Calculated properties

With DFT-PBEsol, we obtain for the band of the bend of OH bonded to three In (the higher in wavenumber of 2 such; 3 modes per cell) on hydroxylated bixbyite In2O3(111) slab carrying 3.4 bridge-bonded OH per nm² (A_cell = 1.8 nm²) (remark: not checked against measurements; rough, from few k-points) an infrared intensity (per cell, summed over both in-plane directions) of 320 km/mol.
Calculations on the band of the bend of OH bonded to two Al (the higher in wavenumber of 2 such; 4 modes per cell) at the reacting site before the step O-H* + Hf(OMe)4 → O-Hf(OMe)3* + MeOH on α-Al2O3(0001) (hydroxylated, bridging OH: 15.3 nm⁻²) (A_cell = 1.4 nm²) with rev-vdW-DF2 (remark: not checked against measurements) yield an infrared intensity (per cell, field normal to the surface) of 30 km/mol.
With rev-vdW-DF2, we obtain for the band of the rock of CH3 bonded to N (the 3rd highest in wavenumber of 4 such; one mode per cell) at the reacting site after the step N-H* + SiMe3(NMe2) → N-SiMe2(NMe2)* + CH4 on β-Si3N4(0001) with NH2 and NH coverages of 6.0 and 6.0 nm⁻² (A_cell = 1.5 nm²) (remark: not checked against measurements; the product may have lower forms) an infrared intensity (per cell, field normal to the surface) of 0.0 km/mol.
With DFT-PBEsol, we obtain for the band of the C-C stretch of CH bonded to two C (mixed with the bend of CH bonded to two C; the highest in wavenumber of 3 such; 2 modes per cell) at the reacting site after the step OH* + aniline → NHPh* + H2O on hydroxylated m-HfO2(-111) with 2.3 terminal and 2.3 bridging OH groups per nm² (A_cell = 1.3 nm²) (remark: not checked against measurements; the product may have lower forms) an infrared intensity (per cell, field normal to the surface) of 31 km/mol.
With DFT-PBEsol, we obtain for the band of the skeletal bend at N bonded to two C and Hf (mixed with the Hf-N stretch of N bonded to two C and Hf; rock of CH3 bonded to N; one mode per cell) at the reacting site after the step O-H* + HfCp(NMe2)3 → O-Hf(C5H5)(NMe2)2* + HNMe2 on alpha-cristobalite SiO2 (101) surface carrying 4.9 × 10¹⁴ single silanols/cm² (A_cell = 1.6 nm²) (remark: not checked against measurements; the product may have lower forms) an infrared intensity (per cell, field normal to the surface) of 0.3 km/mol.
With DFT-PBEsol, we obtain for the band of the symmetric Hf-Cl stretch of Cl bonded to Hf (one mode per cell) at the reacting site after the step Si-H* + HfCl4 → Si-HfCl3* + HCl on Si0.5Ge0.5(100)-(2×1), with one H on each dimer atom (1.2 nm² cell) (remark: not checked against measurements; one random arrangement of the alloy; the product may have lower forms; rough, from few k-points) an infrared intensity (per cell, summed over both in-plane directions) of 1.4 km/mol.
With DFT-PBEsol, we obtain for the band of the antisymmetric Hf-Cl stretch of Cl bonded to Hf (2 modes per cell) at the reacting site after the step Si-H* + HfCl4 → Si-HfCl3* + HCl on Si(111) with each topmost Si atom capped by a single H (A_cell = 1.2 nm²) (remark: not checked against measurements; the product may have lower forms) an infrared intensity (per cell, field normal to the surface) of 0.0 km/mol.
With r²SCAN+rVV10, we obtain for the band of the O-H stretch of hydrogen-bonded OH bonded to Ge (one mode per cell) at the reacting site after the step O-H* + Hf(NEtMe)4 → O-Hf(NEtMe)3* + HNEtMe on (2×1)-reconstructed Ge(100) surface with each dimer capped by one OH and one H and all OH on the same side of the row (A_cell = 1.3 nm²) (remark: not checked against measurements; this method's intensities are noisy on Si and Ge, and weak ones by twofold or more; the product may have lower forms) an infrared intensity (per cell, field normal to the surface) of 320 km/mol.
With rev-vdW-DF2, we obtain for the band of the bend of OH bonded to Si (mixed with the antisymmetric Si-N stretch of NH bonded to two Si; the 2nd highest in wavenumber of 3 such; one mode per cell) on amorphous Si2N2O with 1.7 NH2, 3.4 OH and 3.4 NH per nm² (1.2 nm² cell) (remark: not checked against measurements; one small patch, and a learned potential made the glass) an infrared intensity (per cell, field normal to the surface) of 0.0 km/mol.
With r²SCAN+rVV10, we obtain for the band of the in-plane vibration of H bonded to three Co (the 4th highest in wavenumber of 4 such; 6 modes per cell) on Co(0001), with a full layer of H in fcc hollows (A_cell = 0.8 nm²) (remark: not checked against measurements) an infrared intensity (per cell, field normal to the surface) of 0.0 km/mol.
With rev-vdW-DF2, we obtain for the band of the in-plane vibration of H bonded to three Ru (the higher in wavenumber of 2 such; one mode per cell) at the reacting site before the step OMe* + H* → MeOH (earlier: MeOH dissociates at a bond to H) on Ru(0001) with no preadsorbed species (A_cell = 1.0 nm²) (remark: not checked against measurements) an infrared intensity (per cell, field normal to the surface) of 0.1 km/mol.
Calculations on the band of the scissor of NH2 bonded to Ga (mixed with the antisymmetric deformation of NH3 bonded to Ga; the 2nd highest in wavenumber of 4 such; 3 modes per cell) on GaN(0001), with NH2 on three in four of the top Ga atoms and NH3 on the rest (1.0 nm² cell) with DFT-PBEsol (remark: not checked against measurements; the slab has an unscreened polarization field) yield an infrared intensity (per cell, field normal to the surface) of 1.3 km/mol.